YScO3/K0.5Na0.5NbO3 on SrTiO3(001) was studied in a dielectric-dependent hybrid+SOC (remark: this method failed a lab check: barrier for electrons), where its ΔEc (second layer relative to the first layer) equals -3.682 eV.

Within HSE06+SOC, In0.4375Ga0.5625As/In0.625Al0.375As on InP(001) is found to have a ΔEc (second layer relative to the first layer) of 0.341 eV, a ΔEv (first layer relative to the second layer) of 0.180 eV, a computed bandgap of the first layer of 0.627 eV and a computed bandgap of the second layer of 1.149 eV.